crystal; space group; system; method; remark; result
Al2AgAu2La; P-3m1, No. 164; neutral C in an interstitial position (C_{i}), 24-atom cell; BEEF-vdW; -; density of states N(E) averaged over approximately EF ± 0.4 eV 0.433 states/eV per atom
Ti2RhSi2; P4/mbm; Ge substituting for Si, 1 in 12; r2SCAN+SOC; -; density of states N(E) averaged over approximately EF ± 0.4 eV 0.508 states/eV per atom
Ir2Cu3Al5; C2/m; Pd substituting for Cu (10-fold site), 1 in 12; PBEsol; -; density of states N(E) averaged over approximately EF ± 0.4 eV 0.299 states/eV per atom
Bi2Cu2CaO4Se2; I4/mmm, No. 139; -; r2SCAN; -; density of states N(E) averaged over approximately EF ± 0.4 eV 0.500 states/eV per atom
AlGaLa; P63/mmc, No. 194; substitutional In impurity at the Al site (InAl), 1 in 8; HSE12s; -; density of states N(E) averaged over approximately EF ± 0.4 eV 0.467 states/eV per atom
double perovskite OsLiBa2O6; -; substitutional S impurity at the O site (SO), 16.7% S; AM05; -; density of states N(E) averaged over approximately EF ± 0.4 eV 0.553 states/eV per atom
Pd2PtTe4Se2; Cm, No. 8; substitutional Cl impurity at the Se site (ClSe) (next to 3 Pd), 1 in 6; LDA; doubtful: the average over energy may be far from the value at the Fermi level itself, and can even change the other way; density of states N(E) averaged over approximately EF ± 0.4 eV 0.418 states/eV per atom
L11 AgPd; -; -; PBEsol; -; density of states N(E) averaged over approximately EF ± 0.4 eV 0.494 states/eV per atom
Mo3TiTe8; Pmm2, No. 25; substitutional Bi impurity at the Te site (BiTe) (site 3 of 4), 1 in 16; HSE06; -; density of states N(E) averaged over approximately EF ± 0.4 eV 0.235 states/eV per atom
WNb2TaS8; Pmm2, No. 25; substitutional Sb impurity at the S site (SbS) (next to 1 Nb and 2 Ta), 1 in 16; r2SCAN+rVV10; -; density of states N(E) averaged over approximately EF ± 0.4 eV 0.485 states/eV per atom
Au2SnSb2; R-3m; neutral Au vacancy, 35-atom cell; HSE06; -; density of states N(E) averaged over approximately EF ± 0.4 eV 0.416 states/eV per atom
InPd2Sb; P-6m2, No. 187; -; rMS-RPBEl; -; density of states N(E) averaged over approximately EF ± 0.4 eV 0.457 states/eV per atom
TlLi2; Cmcm, No. 63; substitutional Ag impurity at the Tl site (AgTl), 1 in 12; MS-PBEl; -; density of states N(E) averaged over approximately EF ± 0.4 eV 0.291 states/eV per atom
CuAg2SbTe4; I-42m, No. 121; substitutional Zn impurity at the Cu site (ZnCu), 1 in 5; OFR2; -; density of states N(E) averaged over approximately EF ± 0.4 eV 0.448 states/eV per atom
GaNiZr4; P4/mcc, No. 124; -; HSE06; -; density of states N(E) averaged over approximately EF ± 0.4 eV 0.898 states/eV per atom
Mn5Si3-type pentatitanium trisilicide; -; substitutional W impurity at the Si site (WSi), 1 in 12; HSE06; -; density of states N(E) averaged over approximately EF ± 0.4 eV 0.473 states/eV per atom
Co2LuGe2; I4/mmm, No. 139; -; optPBE-vdW; -; density of states N(E) averaged over approximately EF ± 0.4 eV 0.700 states/eV per atom
ZnAl3Au2Sc3; Cm, No. 8; -; BLYP; -; density of states N(E) averaged over approximately EF ± 0.4 eV 0.597 states/eV per atom
Al4CoRh2; P4/mmm, No. 123; -; optB86b-vdW; -; density of states N(E) averaged over approximately EF ± 0.4 eV 0.467 states/eV per atom
CoTaSi; Pnma, No. 62; -; TM; -; density of states N(E) averaged over approximately EF ± 0.4 eV 0.436 states/eV per atom
GaPt6Nb; P4/mmm, No. 123; neutral Pt monovacancy (VPt) (next to 4 Ga and 8 Pt), 32-atom cell; r2SCAN; -; density of states N(E) averaged over approximately EF ± 0.4 eV 0.413 states/eV per atom
GaRh4Sc3; R-3m, No. 166; substitutional Pt impurity at the Rh site (PtRh) (8-fold site), 1 in 16; r2SCAN; -; density of states N(E) averaged over approximately EF ± 0.4 eV 0.388 states/eV per atom
Fe4TaHf; P-3m1, No. 164; neutral Fe monovacancy (VFe) (site 2 of 3), 36-atom cell; PBEsol; -; "density of states N(E) averaged over approximately EF ± 0.4 eV 1.129 states/eV per atom; spin polarization near EF -10.01 %; cell spin magnetic moment 26.52 μ_B; highest spin magnetic moment among all atomic sites 1.559 μ_B"
Pd7MgAs2Te2; I4/mmm, No. 139; substitutional S impurity at the Te site (STe), 1 in 4; N12; -; density of states N(E) averaged over approximately EF ± 0.4 eV 0.429 states/eV per atom
ZrCo3B2; R-3m; -; r2SCAN+SOC; -; density of states N(E) averaged over approximately EF ± 0.4 eV 0.500 states/eV per atom
Zr6HfN7; I4/mmm, No. 139; substitutional O impurity at the N site (ON) (site 2 of 4), 7.14% O; PBEsol; -; density of states N(E) averaged over approximately EF ± 0.4 eV 0.333 states/eV per atom
ZrHg; P4/mmm; Ti substituting for Zr, 1 in 16; r2SCAN; doubtful; "density of states N(E) averaged over approximately EF ± 0.4 eV 0.798 states/eV per atom; spin polarization near EF -5.19 %; cell spin magnetic moment 3.974 μ_B"
GaMn2Ta; Fm-3m, No. 225; -; SCAN+rVV10; -; "density of states N(E) averaged over approximately EF ± 0.4 eV 0.576 states/eV per atom; spin polarization near EF -5.47 %; highest spin magnetic moment among all atomic sites 3.174 μ_B"
In4Ga2N5As; P1; -; HISS; -; density of states N(E) averaged over approximately EF ± 0.4 eV 0.051 states/eV per atom
Ga5Fe; I4/mcm, No. 140; substitutional Pt impurity at the Fe site (PtFe), 1 in 8; r2SCAN; -; "density of states N(E) averaged over approximately EF ± 0.4 eV 0.400 states/eV per atom; spin polarization near EF -38.45 %; cell spin magnetic moment 10.47 μ_B; highest spin magnetic moment among all atomic sites 1.874 μ_B"
α-Ta2C; P-3m1; -; HSE06; -; density of states N(E) averaged over approximately EF ± 0.4 eV 0.179 states/eV per atom
Ca3Pd4Bi2; C2/m; neutral Pd vacancy (10-fold site), 36-atom cell; HISS; -; density of states N(E) averaged over approximately EF ± 0.4 eV 0.226 states/eV per atom